r²SCAN+rVV10 gives the band of the skeletal bend at N bonded to two C and Mo (mixed with the skeletal bend at Mo bonded to three N and O; torsion of CH3 bonded to N; one mode per cell) at the reacting site before the step O-Mo(NMe2)3* → O-MoH(NMe2)2* + MeN=CH2 (earlier: Mo(NMe2)4 binds at O-H and loses NMe2 as HNMe2) on α-cristobalite SiO$_2$(101) slab bearing 4.9 single silanols (≡Si-OH) per square nanometer of surface (1.6 nm² cell) (remark: less sure, as it couples to atoms that were held) a band composition (share of the assigned motion) of 33 %.